Simulation summary

formula	symmetry	functional	remark	ΔHf [eV atom⁻¹]
HfSn2SiO8	Cmm2, No. 35	DFT (LDA)	doubtful: it includes the strain energy of another functional's geometry	-2.69
Pb2ZrGeO6	Amm2, No. 38	optB86b-vdW	doubtful: it includes the strain energy of another functional's geometry	-2.15
GaScAl2N4	R-3m	PET-OMat-S (machine-learned potential)	-	-1.08
Cd5S3SeTe	R3m, No. 160	DFT-PBE	-	-0.59
GeZr2O6	C222	DFT-PBEsol	-	-2.70
ordered HfSe1.2Te0.8	P3m1, No. 156	rev-vdW-DF2	-	-1.13
ordered Ge0.8Sn0.2	C2/m, No. 12	DFT-PBE	-	0.03
ordered Ba0.5Sr0.5Ga2	Pmmm, No. 47	MACE-MPA-0 (machine-learned potential)	-	-0.49